| formula | symmetry | method | result |
|---|---|---|---|
| BeZnS₂ | P4̄m2 | DFT-PBEsol | volume 17 Å3/atom |
| W₂GeSi₃ | P4mm | DFT-r2SCAN | bulk resistivity at room temperature 12 uOhm cm |
| TaSiC₂ | P6̄m2 | DFT-r2SCAN | mean density of states in a window of roughly ±0.2 eV centred on EF 0.393 states/eV per atom; free-carrier plasma energy averaged over all directions 6.266 eV; basal-plane Drude plasma energy ħω_p 6.216 eV; intraband plasma frequency ωp (E ∥ c) 6.366 eV; ρ0λ averaged over transport directions 8.957 10⁻¹⁶ Ω m²; (ρλ)_ab 9.102 10⁻¹⁶ Ω m² |
| NbMoAlC | P6̄m2 | DFT-PBEsol | elastic stiffness constant C33 321.0 GPa; elastic stiffness constant C44 150.0 GPa; ν_VRH 0.231; polycrystalline longitudinal sound velocity 7.250 km/s; transverse wave speed cT in a polycrystalline solid 4.287 km/s; Debye temperature from elastic wave velocities 591.1 K |